Rh$_8$Pt$_3$ in C2/m, no. 12, neutral rhodium-site vacancy (site 2 of 4), supercell size: 33 atoms / DFT-r2SCAN / average outward breathing displacement of the defect's nearest neighbours: -0.042 Å / largest host-atom relaxation distance: 0.091 Å
Ga3Al5P8 in Amm2, neutral P vacancy (site 6 of 6), 32-atom cell / DFT-r2SCAN / average outward breathing displacement of the defect's nearest neighbours: -0.165 Å / largest host-atom relaxation distance: 0.180 Å
Zr2Cu2Ga3 in P21/m, neutral Ga vacancy (3-fold site), 28-atom cell / DFT-r2SCAN / average outward breathing displacement of the defect's nearest neighbours: -0.747 Å / largest host-atom relaxation distance: 1.151 Å
La$_2$Ag$_3$CuAl$_4$ in P-4m2, no. 115, neutral copper-on-silver antisite defect (4-fold site), supercell size: 40 atoms / DFT-r2SCAN / average outward breathing displacement of the defect's nearest neighbours: -0.123 Å / largest host-atom relaxation distance: 0.124 Å
La$_2$Pd$_3$AgP$_4$ in P-4m2, no. 115, neutral palladium-on-silver antisite defect, supercell size: 40 atoms / DFT-r2SCAN / average outward breathing displacement of the defect's nearest neighbours: -0.078 Å / largest host-atom relaxation distance: 0.078 Å
Pt$_7$PdGe$_2$Si$_6$ in Pm, no. 6, neutral platinum-site vacancy (site 2 of 7), supercell size: 32 atoms / DFT-r2SCAN / average outward breathing displacement of the defect's nearest neighbours: -0.108 Å / largest host-atom relaxation distance: 0.366 Å
Fe$_3$Co in Cmmm, no. 65, neutral iron-site vacancy (site 1 of 3), supercell size: 32 atoms / DFT-r2SCAN / average outward breathing displacement of the defect's nearest neighbours: -0.068 Å / largest host-atom relaxation distance: 0.122 Å
ZrWCoSi$_2$ in I-4m2, no. 119, neutral cobalt-site vacancy, supercell size: 25 atoms / DFT-r2SCAN / average outward breathing displacement of the defect's nearest neighbours: -0.082 Å / largest host-atom relaxation distance: 0.182 Å